First-principles data

With r2SCAN+D3(BJ), we obtain for Pt$_{3}$SnS$_{4}$Se$_{4}$ (P3m1, #156) (at 2 GPa) a length of lattice vector a of 3.658 Å, a lattice constant c of 20.57 Å, a density of 7.995 g/cc, a mean nearest-neighbour distance of 2.489 Å, a minimum first-shell distance around S of 2.407 Å and a longest S–X distance (X = first-shell neighbor) of 2.567 Å.

With DFT (r2SCAN), we obtain for Sn$_{2}$CuNiPd$_{4}$ (Pmmm, #47) a length of lattice vector a of 3.894 Å, a length of lattice vector b of 4.029 Å, a lattice constant c of 7.704 Å, a density of 10.79 g/cc, a mean nearest-neighbour distance of 2.695 Å and a minimum first-shell distance around Ni of 2.683 Å.